Calculated properties

[RPBE] migration of P along a Σ3 [1-10](112) symmetric tilt grain boundary in fcc-Ir (remark: the same calculation in r2SCAN missed its lab check): activation energy for migration of the P–vacancy pair on Ir sites along [1-10] = 1.27 eV, activation energy for migration of the P–vacancy pair on Ir sites along [11-1] = 1.46 eV, P interstitial/interstitialcy migration energy, [1-10] direction = 1.07 eV, P interstitial/interstitialcy migration energy, [11-1] direction = 3.16 eV